crystal  space group  theory  remark  result
Zn2MnPd2O8  C2/m  r2SCAN  -  highest phonon frequency 695 cm-1; highest longitudinal phonon frequency at gamma 689 cm-1; mean phonon frequency 384 cm-1; Debye temperature of the mean phonon frequency 736 K; widest phonon gap 16 cm-1; zero point energy 71.4 meV/atom
MoO9Sr3Ta2  P-3m1, no. 164  r2SCAN+U  has imaginary modes; may be too low, without LO-TO splitting  highest phonon frequency 833 cm-1
NiSeO2  Pm  r2SCAN+U  has imaginary modes; may be too low, without LO-TO splitting  highest phonon frequency 818 cm-1
GaMnS7Sm3  P6_3, no. 173  r2SCAN  -  highest phonon frequency 393 cm-1; highest longitudinal phonon frequency at gamma 393 cm-1; mean phonon frequency 193 cm-1; Debye temperature of the mean phonon frequency 370 K; widest phonon gap 46 cm-1; zero point energy 35.8 meV/atom